Simulation summary

compound	symmetry	system	method	remark	result
NH3 adsorbed on α-cristobalite SiO2(101) with 4.9 single silanols per nm²	-	coverage 0.61 per nm², intact	RPA+rSE@PBEsol//r²SCAN+rVV10	the same calculation in CCSD(T)-corrected RPA+rSE missed its lab check	adsorption energy (negative if bound) -0.67 eV
monoclinic InGaZnO<sub>4</sub>	P2/m	F<sub>i</sub>–Al<sub>Ga</sub>, Ga and Zn ordered in rows, charge +2, spin 3/2, about C1 symmetry, nucleus: Ga with 5 O at 1.89 to 2.10 Å, 4.38 Å from the atom with the most spin	r²SCAN on HSE06 geometries	-	quadrupole coupling eQVzz/h of ⁶⁹Ga 10.4 MHz; net spin on the atom (in its Voronoi cell) -0.011 electrons
hydroxylated monoclinic HfO<sub>2</sub>(-111) with terminal and bridging OH densities of 2.3 and 2.3 nm⁻² respectively	-	band of the antisymmetric N-C stretch of CH3 bonded to N (mixed with the rock of CH3 bonded to N; skeletal bend at Si bonded to two C, N and O; one mode per cell) at the reacting site after the step O-H* + SiMe2(NMe2)2 → O-SiMe2(NMe2)* + HNMe2, in-plane cell area of 1.3 nm²	r²SCAN+rVV10	not checked against measurements; the product may have lower forms	infrared intensity (per cell, field normal to the surface) 0.6 km/mol